formula  case  theory  remark  segregation energy from a substitutional site in bulk TiSi2 (negative if bound) (most stable site) [eV]
TiSi2 (Strukturbericht C54), (011) twin boundary, Mg on Si site  boundary solute density of one atom per 1.13 nm², a, b and c assigned from shortest to longest axis  r²SCAN  not checked against measurements  0.02